DFT results

We ran HSE06 with spin-orbit coupling where it matters, at 300 K on hexagonal CdTe and found that its hole density-of-states effective mass (HSE06) is 0.57 m0. When Ca4N2S (Pnma, #62) (carriers: holes) is calculated with HSE06 with spin-orbit coupling where it matters, at 300 K, the hole density-of-states effective mass (HSE06) is 2.33 m0. When SrS3 (Aea2) is calculated with HSE06 with spin-orbit coupling where it matters, at 300 K, the hole density-of-states effective mass (HSE06) is 0.76 m0. When TlSe-type TlInSe2 is calculated with HSE06 with spin-orbit coupling where it matters, at 300 K, the hole density-of-states effective mass (HSE06) is 0.63 m0.